{"formula": "RhGeTe4", "sg": "C2/m", "xc": "r2SCAN+D4", "E_f [eV/atom]": -0.2}
{"formula": "Cu47IrSn16", "sg": "Cm", "xc": "r²SCAN", "E_f [eV/atom]": 0.0}
{"formula": "Nb2Sn", "sg": "P4_2/mnm", "xc": "r²SCAN", "E_f [eV/atom]": -0.1}
{"formula": "spinel GeMg2O4", "xc": "r2SCAN+rVV10", "E_f [eV/atom]": -2.6}
{"formula": "NO3Sr2Ta", "sg": "Immm", "xc": "r2SCAN+rVV10", "E_f [eV/atom]": -2.8}
{"formula": "Cu6La2Sr", "sg": "P6/mmm", "xc": "LDA", "E_f [eV/atom]": -0.1}
{"formula": "O24Pb7RaTi4Zr4", "sg": "Fmm2", "xc": "r2SCANh", "E_f [eV/atom]": -2.7}
{"formula": "MgNi2Sb", "sg": "Fm-3m", "xc": "PBEsol", "E_f [eV/atom]": -0.3}
{"formula": "Nb2O9Sr3Zn", "sg": "P-3m1", "xc": "r²SCAN", "E_f [eV/atom]": -3.0}
{"formula": "Hf15N8Y", "sg": "Imm2", "xc": "r²SCAN", "E_f [eV/atom]": -1.3}
{"formula": "Ne63Br", "sg": "Fm-3m", "xc": "rev-vdW-DF2", "E_f [eV/atom]": 0.0}
{"formula": "chalcopyrite MgSb2Sn", "xc": "HSE06", "E_f [eV/atom]": -0.2}
{"formula": "Bi6F8O5", "sg": "P2_1/c", "xc": "r²SCAN", "E_f [eV/atom]": -2.1}
{"formula": "C4GaZr6", "sg": "Cmcm", "xc": "r²SCAN", "E_f [eV/atom]": -0.9}
{"formula": "BiCuTe2", "sg": "P3m1", "xc": "r2SCANh", "E_f [eV/atom]": -0.2, "observed": "BiCuTe2 (phase not stated): formation enthalpy = -61.3 kJ/mol (298 K, EMF)"}
{"formula": "Mg3O36TiV16", "sg": "P1", "xc": "r2SCAN+U", "E_f [eV/atom]": -2.5}